DFT results

HISS predicts that interstitial H near the SiO2/Si0.75Ge0.25(110) interface, with Si0.75Ge0.25 strained to match Si (Si0.75Ge0.25, 0.2 Å from interface 1, bonding to Si: 1 at charge +1, 1 at charge -1) (remark: one site in one model; one charge is only metastable; its rebonding leaves an atom further out short of a bond; the same calculation in HSE06 missed its lab check) has a defect transition level (+1/0) above EV of Si0.75Ge0.25 of 1.20 eV.